{"compound": "FeB-type hafnium monosilicide", "system": "at 2.5 GPa", "method": "PET-OMAD-S (machine-learned potential)", "remark": "without LO-TO splitting", "top optical phonon [cm-1]": 409}